DFT results

TASK run on extra oxygen atom in an interstitial position near the boundary between HfO2 (amorphous) and MoS2 (monolayer), 0.2 Å into the monolayer MoS2 from interface 2, bonded to 1 Hf + 1 S at charge 0, bonded to 1 H + 2 Hf at charge -2 (remark: one site in one model; one charge is only metastable; the same calculation in HSE06 missed its lab check) finished: transition level above valence band of monolayer MoS2 (0/-1) = 2.10 eV
HSE06+D3(BJ) run on S on O's site near the interface of amorphous Al2O3 on monolayer MoS2, 6.6 Å into the amorphous Al2O3 from interface 1, at a site bonded to 3 Al (remark: one site in one model; a metastable level; includes a wider rearrangement of the stack; this method missed its lab check) finished: transition level above valence band of monolayer MoS2 (+2/+1) = 1.67 eV, transition level below conduction band of monolayer MoS2 (+2/+1) = 0.45 eV, transition level above valence band of amorphous Al2O3 (+2/+1) = 2.50 eV, transition level below conduction band of amorphous Al2O3 (+2/+1) = 2.94 eV
TASK run on an O vacancy near the interface of amorphous SiO2 on monolayer MoS2, 3.2 Å into the amorphous SiO2 from interface 2, at a site bonded to 2 Si (remark: one site in one model; one charge is only metastable; not converged with the cell's size; the same calculation in HSE06 missed its lab check) finished: transition level above valence band of monolayer MoS2 (+2/+1) = -0.12 eV, transition level above valence band of monolayer MoS2 (+2/0) = -0.68 eV